DFT results

compound  space group  functional  a-axis lattice constant [Å]  unit-cell edge length c [Å]  calculated density [g/cc]  mean nearest-neighbour (NN) spacing [Å]  minimum distance between any two atoms [Å]
La2Pd2In  P4/mbm  DFT (r2SCAN)  7.944  3.939  8.089  2.952  2.866